First-principles data

r2SCAN+rVV10//rev-vdW-DF2 gives the reaction H2O* + O* → 2 OH* on Ru(0001) precovered with 9.8 CO per nm² (1.02 nm² cell) (remark: the same calculation in rev-vdW-DF2 missed its lab check on clean surfaces' barriers) an activation barrier from the separately adsorbed reactants of 0.68 eV, a reverse activation barrier from the separately adsorbed products of 0.70 eV and an energy of the transition state less that on the clean surface, both relative to the gas of 0.14 eV. r2SCAN+rVV10//rev-vdW-DF2 gives the reaction PhEt* + O* → cyclo[C(CHCH3)CHCHCHCHCH]* + OH* on Mo(111) (PhEt: ethylbenzene) (remark: the same calculation in rev-vdW-DF2 missed its lab check) an activation barrier from the separately adsorbed reactants of 0.75 eV.